Calculated properties

Formula; Symmetry; Theory; Theoretical band gap Eg [eV]
orthorhombic Ga2 Ir1 O6; Pnnm, #58; N12; 0.00